formula & symmetry & case & functional & remark & formation energy per atom [eV per atom] \\
\hline
ZrWSi2 & P-6m2 & - & DFT (PBE) & - & -0.21 \\
InNaO6Si2 clinopyroxene & - & - & SCAN & doubtful: it includes the strain energy of another functional's geometry & -2.69 \\
Hf2Se3Te & P-3m1 & P3m1 order with 12% unlike pairs & rev-vdW-DF2 & doubtful: it includes the strain energy of another functional's geometry & -1.28 \\
titanium orthosilicate & F-43m, #216 & - & optB88-vdW & - & -2.98 \\
Al3As2B3N4 & P3m1, #156 & - & r2SCAN+D3(BJ) & - & -0.20 \\
ordered Pt2Ge0.5Si0.5 & Pmn21, #31 & - & DFT (PBEsol) & - & -0.51 \\
WMo3O12 & Pm & - & DFT-LDA & - & -2.27 \\
CdMgSe4Zn2 & Pm, #6 & - & PET-MAD-S 1.6+D3(BJ) (machine-learned potential) & - & -0.97 \\
B2N3Sc & Cmcm, #63 & - & SevenNet-0 (machine-learned potential) & doubtful: it includes the strain energy of another functional's geometry & -0.93 \\
Hf2SeSCl4 & P4/mmm & - & DFT-LDA & doubtful: it includes the strain energy of another functional's geometry & -1.51 \\
TiWO5 & Pmc21 & - & DFT (PBEsol) & - & -2.47 \\
beta1-F6K2Th & - & - & LAK & - & -4.02 \\
Pb2SeTe2Zn & P-3m1, #164 & - & DFT (PBE) & - & -0.36 \\
HfNbSi2 & Pmc21, #26 & - & r2SCAN+SOC & doubtful: it includes the strain energy of another functional's geometry & -0.72 \\
Fe2NiRu & P4/mmm, #123 & - & SCAN & doubtful: it includes the strain energy of another functional's geometry & 0.02 \\
InAlPSb & P3m1 & - & PET-MAD-S 1.6 (machine-learned potential) & - & -0.33 \\